SiS2 (#14), ε_biax = +1% in the (100) plane
functional: PBE+D3(BJ)
distance from sulfur to the furthest atom in its first coordination sphere: 2.150 angstrom
out-of-plane strain ε_⊥ for the (100) orientation: -0.412 %

BaLu2Ti (P-6m2), on the lattice of BaLu2Zr
functional: GGA-PBEsol
DOS within ~0.2 eV of E_F: 1.283 states/eV per atom
average Fermi velocity: 2.506 10⁵ m/s

FeSi-type RuGe, (001) plane strained biaxially by +1.5%, remaining dimensions unchanged
functional: GGA-PBEsol
E(ε) − E(0): 7.999 meV/atom
average in-plane stress (tensile positive): 5.877 GPa

Mg3CdF8 (C2/m), on the lattice of Mg3ZnF8
functional: HSE
calculated minimum direct band gap: 7.777 eV